DFT results

formula & space group & theory & magnetic moment [Bohr magnetons per atom] \\
\hline
C$_{28}$H$_{34}$CuN$_{4}$O$_{6}$ & P-1, triclinic & r2SCAN+rVV10 & 0.01 \\
Rh$_{9}$CoCr$_{2}$ & P4/mmm, tetragonal & DFT (r2SCAN) & 0.05 \\
ScNiON & P4/mmm, tetragonal & DFT (r2SCAN) & 0.00 \\
YMnGa$_{4}$ & Pmma & DFT (r2SCAN) & 0.00 \\
Mg30ZnVO32 & P4/mmm & r2SCAN+U & 0.05 \\
Cr$_{2}$W$_{2}$V$_{5}$ & P-1, triclinic & DFT (r2SCAN) & 0.00 \\
Sr$_{3}$Cu$_{3}$P$_{4}$O$_{16}$ & P2$_{1}$/c, monoclinic & DFT (r2SCAN) & 0.04 \\
UCu$_{2}$Li$_{2}$Te$_{4}$ & C2/m, monoclinic & r2SCAN+rVV10 & 0.00 \\